Calculated properties

rhombohedral RbBa3SbO6 [R-3c] by r2SCAN → calculated least direct gap 3.29 eV, calculated band gap with spin-orbit coupling 3.28 eV
MnInPaO6 [P312] by HSE06 → calculated least direct gap 3.64 eV, calculated band gap with spin-orbit coupling 3.37 eV
cubic Cs2ZnGeCl6 [Fm-3m] by HSE06 → calculated least direct gap 3.60 eV, calculated band gap with spin-orbit coupling 2.73 eV
triclinic BaVO3(IO3) [P1] by r2SCAN → calculated least direct gap 3.19 eV, calculated band gap with spin-orbit coupling 2.98 eV
cubic Li3NbO4 [I-43m] by HSE06 → calculated least direct gap 5.51 eV, calculated band gap with spin-orbit coupling 5.50 eV
tetragonal CaFeSnF6 [P42nm] by HSE06 → calculated least direct gap 4.08 eV, calculated band gap with spin-orbit coupling 3.98 eV
monoclinic Pm2TbYN4 [P2/m] by HSE06 (remark: 4f levels left out) → calculated least direct gap 0.73 eV
Ba2(CN2)BrCl [Cm] by HSE06 → calculated least direct gap 5.33 eV, calculated band gap with spin-orbit coupling 5.14 eV
orthorhombic Ga5P3Se3 [Pmm2] by HSE06 → calculated least direct gap 1.70 eV, calculated band gap with spin-orbit coupling 1.58 eV
orthorhombic ordered Cs0.75Na0.25Ge [Cmcm] by HSE06 → calculated least direct gap 1.77 eV, calculated band gap with spin-orbit coupling 1.59 eV
cubic Cs2TlRuF6 [Fm-3m] by HSE06 → calculated least direct gap 2.70 eV
monoclinic BaAg2SiSe3S [Cm] by HSE06 → calculated least direct gap 2.02 eV, calculated band gap with spin-orbit coupling 1.40 eV
tetragonal Li2BaAs2 [I4/mmm] by HSE06 → calculated least direct gap 1.07 eV, calculated band gap with spin-orbit coupling 0.58 eV
tetragonal ordered ZnGe0.5Si0.5P2 [I-4] by HSE06 → calculated least direct gap 2.07 eV, calculated band gap with spin-orbit coupling 1.89 eV
type-II clathrate Si by HSE06 → calculated least direct gap 1.98 eV, calculated band gap with spin-orbit coupling 1.97 eV; vs observed: Si (phase not stated): smallest direct gap 3.4 eV (4 K), band gap 1.12 eV (298 K, indirect, bulk)
monoclinic PuB2O6 [C2] by HSE06 → calculated least direct gap 3.35 eV
rhombohedral Na3InF6 [R-3] by HSE06 → calculated least direct gap 7.64 eV, calculated band gap with spin-orbit coupling 7.58 eV
rhombohedral Ga4B6O15 [R3] by HSE06 → calculated least direct gap 6.89 eV, calculated band gap with spin-orbit coupling 6.62 eV
LuCrO2 [P2/c] by HSE06 → calculated least direct gap 1.15 eV
Tl2HfTe3O12 [R-3m] by HSE06 → calculated least direct gap 4.06 eV, calculated band gap with spin-orbit coupling 3.54 eV, calculated least direct gap with spin-orbit coupling 4.06 eV
monoclinic C20H22O4 [C2] by HSE06 → calculated least direct gap 2.89 eV, calculated band gap with spin-orbit coupling 2.87 eV
triclinic TcCl2F5 [P-1] by HSE06 → calculated least direct gap 1.00 eV
monoclinic C8H14N2O5 [Cc] by HSE06 → calculated least direct gap 5.81 eV, calculated band gap with spin-orbit coupling 5.80 eV
Na3Sc2PuTe6 [C2/m] by HSE06 → calculated least direct gap 1.56 eV
monoclinic GdSBr [P21/c] by HSE06 → calculated least direct gap 3.59 eV
triclinic RbPTeO5 [P-1] by HSE06 → calculated least direct gap 5.41 eV, calculated band gap with spin-orbit coupling 5.26 eV, calculated least direct gap with spin-orbit coupling 5.35 eV
monoclinic ordered TlIn0.5Al0.5Se2 [C2] by HSE06 → calculated least direct gap 2.71 eV, calculated band gap with spin-orbit coupling 2.17 eV, calculated least direct gap with spin-orbit coupling 2.43 eV
Rb2TlGaBr4 [P2/m] by HSE06 → calculated least direct gap 3.89 eV, calculated band gap with spin-orbit coupling 3.71 eV, calculated least direct gap with spin-orbit coupling 3.79 eV
rhombohedral Ba2AgP [R3m] by HSE06 → calculated least direct gap 1.43 eV, calculated band gap with spin-orbit coupling 1.17 eV
LiCaGaF6 [P-31c] by HSE06 → calculated least direct gap 9.21 eV, calculated band gap with spin-orbit coupling 9.16 eV
monoclinic Ru(Se2O5)(SeO4) [Cc] by HSE06 → calculated least direct gap 2.19 eV
tetragonal ordered KLiTe0.5Se0.5 [P4mm] by HSE06 → calculated least direct gap 3.32 eV, calculated band gap with spin-orbit coupling 3.09 eV, calculated least direct gap with spin-orbit coupling 3.09 eV